Calculated properties

Compound	Symmetry	Case	Theory	DOS near E_F (about ±0.4 eV) [states/eV per atom]
ordered PtSe1.2Te0.8	P-3m1	point defect P_Te (site 2 of 2), 1 in every 12 substituted	r²SCAN+D3(BJ)	0.308
Pd3Au4AgSn8	P-3m1	-	DFT (r2SCAN)	0.350